Computed values

When rhombohedral BaHf(BO3)2 (space group R-3) is calculated with HSE, the computed least direct gap is 6.70 eV, the density is 5.49 g/cm³ and the energy above competing phases is -34 meV/atom.
We ran r²SCAN on triclinic Zr15N16 (space group P-1) and found that its shear modulus is 155 GPa and its Young's modulus is 385 GPa.
We ran r²SCAN on a (301)-oriented surface of tetragonal ReIr4 (space group I4/m) and found that its surface energy is 3.1 J/m2.
As measured, CaCO3 (R-3c) has a surface energy of 0.23 J/m² (single crystal, 298 K). We ran r²SCAN on a (01-15)-oriented surface of rhombohedral calcium carbonate (space group R3m) (remark: perhaps lowered by a distortion) and found that its surface energy is 0.7 J/m2.
We ran r²SCAN on cubic Ca16Ir (space group Im-3m) and found that its magnetic moment is 0.0 μB/atom.
We ran r²SCAN+rVV10 on a (101)-oriented surface of monoclinic Sr2Pd2In (space group C2/c) and found that its work function is 3.2 eV.
When a (001)-oriented surface of tetragonal ordered Mg0.5Cd0.5Te (space group P-4m2) is calculated with r²SCAN+rVV10, the surface energy is 0.5 J/m2.
We ran DFT-LDA on cubic YZr3N4 (space group Pm-3m) and found that its volume is 12 Å³/atom.
When Mg9Zn2As4Te5 (space group I-4m2) is calculated with r²SCAN+rVV10, the volume is 28 Å³/atom.
When hexagonal Ru8B3 (space group P63/mmc) is calculated with r²SCAN, the shear modulus is 148 GPa and the Young's modulus is 385 GPa.
When cubic Cs4Ge11Si12 (space group Pm-3n) is calculated with r²SCAN+rVV10, the magnetic moment is 0.0 μB/atom.
We ran DD-RSH-CAM with spin-orbit coupling on trigonal MoTeSe (space group P-3m1) and found that its computed band gap is 0.9 eV.
We ran r²SCAN on a (0001)-oriented surface of hexagonal KC6 (space group P63/mmc) and found that its surface energy is 0.2 J/m2.
We ran r²SCAN (on a learned potential's structures, which DFT didn't relax again where its forces were small, with any size correction from that potential's own relaxations) on monoclinic HfB2O5 (space group C2/c) and found that its migration barrier for interstitial Cu along the easiest path is 0.71 eV.
We ran HSE on trigonal Mg3Al4As6S8Br2 (space group P-3m1) and found that its computed least direct gap is 2.22 eV.
We ran HSE on monoclinic Zr25O30SeS19 (space group C2) and found that its computed band gap with spin-orbit coupling is 1.73 eV, its density is 5.77 g/cm³ and its energy above competing phases is 115 meV/atom.